formula; symmetry; method; remark; average volume per atom [Å³/atom]
Ge1 Mg2 N4 Ti1; Pmn21; revTPSS; -; 12.1
S3 Se1 Sn2; P-1; HSE06+D3; -; 24.6
TiPt5; P2/m; DFT (PBEsol); -; 14.9
SrPtAuAl5; Imm2; r2SCAN+D3(BJ)-ATM; -; 19.0
TaSe3; P21/m; r2SCAN+D3(BJ); -; 21.8
Co3 Ru5; P3m1; DFT (r2SCAN); doubtful; 12.6
FeCoPt4Ni4; P4mm; DFT (PBEsol); -; 12.5
LuSc3CS3; Amm2; DFT (r2SCAN); -; 17.1